First-principles data

compound  space group  method  result
face-centered cubic cobalt metal  -  DFT (r2SCAN)  root-mean-square Fermi speed ⟨v_F²⟩^(1/2) 6.55 10⁵ m/s; plasma frequency along the a axis 7.99 eV; plasma frequency along the b axis 7.99 eV; plasma frequency ωp along c 7.99 eV
ScSiW  P-62m  DFT (r2SCAN)  root-mean-square Fermi speed ⟨v_F²⟩^(1/2) 2.37 10⁵ m/s; plasma frequency along the a axis 2.37 eV; plasma frequency along the b axis 2.37 eV; plasma frequency ωp along c 2.75 eV
Co2CuNi4  R-3m  DFT (r2SCAN)  root-mean-square Fermi speed ⟨v_F²⟩^(1/2) 4.66 10⁵ m/s; plasma frequency along the a axis 7.51 eV; plasma frequency along the b axis 7.51 eV; plasma frequency ωp along c 5.54 eV
Rh5SiV2  Pbam  DFT (r2SCAN)  root-mean-square Fermi speed ⟨v_F²⟩^(1/2) 1.48 10⁵ m/s; plasma frequency along the a axis 1.56 eV; plasma frequency along the b axis 1.90 eV; plasma frequency ωp along c 1.85 eV
Cu3Si (tricopper silicide)  P6_3/mmc  DFT (r2SCAN)  root-mean-square Fermi speed ⟨v_F²⟩^(1/2) 9.44 10⁵ m/s; plasma frequency along the a axis 6.83 eV; plasma frequency along the b axis 6.83 eV; plasma frequency ωp along c 7.59 eV
Al3Er2Os  P6_3/mmc  DFT (r2SCAN)  root-mean-square Fermi speed ⟨v_F²⟩^(1/2) 2.86 10⁵ m/s
Dy3GdNi4  Pm  DFT (r2SCAN)  root-mean-square Fermi speed ⟨v_F²⟩^(1/2) 3.60 10⁵ m/s; plasma frequency along the a axis 2.80 eV; plasma frequency along the b axis 3.76 eV; plasma frequency ωp along c 3.59 eV
Co2FeSi  Fm-3m  DFT (r2SCAN)  root-mean-square Fermi speed ⟨v_F²⟩^(1/2) 9.98 10⁵ m/s; plasma frequency along the a axis 6.30 eV; plasma frequency along the b axis 6.30 eV; plasma frequency ωp along c 6.30 eV
Ti5Nb2Mo5  C2/m  DFT (r2SCAN)  root-mean-square Fermi speed ⟨v_F²⟩^(1/2) 3.06 10⁵ m/s; plasma frequency along the a axis 4.11 eV; plasma frequency along the b axis 2.90 eV; plasma frequency ωp along c 4.10 eV
Al3Hf2Ni  P6_3/mmc  DFT (r2SCAN)  root-mean-square Fermi speed ⟨v_F²⟩^(1/2) 3.05 10⁵ m/s; plasma frequency along the a axis 2.56 eV; plasma frequency along the b axis 2.56 eV; plasma frequency ωp along c 4.15 eV
Er2Ge7Rh12  P-6  DFT (r2SCAN)  root-mean-square Fermi speed ⟨v_F²⟩^(1/2) 2.88 10⁵ m/s; plasma frequency along the a axis 1.55 eV; plasma frequency along the b axis 1.55 eV; plasma frequency ωp along c 2.89 eV
Cr3Ni12Zn  P4/mmm  DFT (r2SCAN)  root-mean-square Fermi speed ⟨v_F²⟩^(1/2) 2.22 10⁵ m/s; plasma frequency along the a axis 3.74 eV; plasma frequency along the b axis 3.74 eV; plasma frequency ωp along c 2.60 eV
Al2Zn  P-3m1  DFT (r2SCAN)  root-mean-square Fermi speed ⟨v_F²⟩^(1/2) 14.59 10⁵ m/s; plasma frequency along the a axis 10.83 eV; plasma frequency along the b axis 10.83 eV; plasma frequency ωp along c 11.57 eV
GaRh5Ta2  Pbam  DFT (r2SCAN)  root-mean-square Fermi speed ⟨v_F²⟩^(1/2) 3.58 10⁵ m/s; plasma frequency along the a axis 1.44 eV; plasma frequency along the b axis 1.54 eV; plasma frequency ωp along c 2.05 eV
Co2SiV  Fm-3m  DFT (r2SCAN)  root-mean-square Fermi speed ⟨v_F²⟩^(1/2) 2.78 10⁵ m/s; plasma frequency along the a axis 3.48 eV; plasma frequency along the b axis 3.48 eV; plasma frequency ωp along c 3.48 eV
PrNi2Si2  I4/mmm  DFT (r2SCAN)  root-mean-square Fermi speed ⟨v_F²⟩^(1/2) 4.76 10⁵ m/s; plasma frequency along the a axis 4.45 eV; plasma frequency along the b axis 4.45 eV; plasma frequency ωp along c 5.50 eV